crystal  case  theory  remark  ground state multiplicity M
gaseous TaF(NH2)  name: amidofluorotantalum  ωB97M-V//ωB97X-D3(BJ)  a ground state's spin is unsure  2